According to r²SCAN, Sc2MnAl3 (space group P63/mmc, No. 194) has an unscreened free-electron (Drude) plasma energy of 2.81 eV, a minimum unscreened ħω_p over polarizations of 2.50 eV, a ħω of the lowest plasmon of 15.39 eV, a −ε_1/ε_2 at 633 nm of 0.12, a fraction of incident sunlight absorbed by an opaque specimen of 43 % and a daylight transmittance of a 10 nm film of 25 %.